clean m-HfO2(-111), C atom (bonded to H, N and 2 C; one of 2 alike) of intact adsorbed SiH3(NiPr2), adsorbed at an areal density of 0.76/nm² | r2SCAN on r2SCAN+rVV10 geometries (remark: at best metastable, as a reacted form is lower) | Bader effective charge of carbon in the ground state 0.38 e | final-state Bader charge of C, including the core-hole charge -0.71 e | gain in QTAIM electron population of the adsorbate due to the core hole (exaggerates the charge transfer) 0.15 | difference between the highest and lowest initial-state C 1s shifts of like atoms 0.11 eV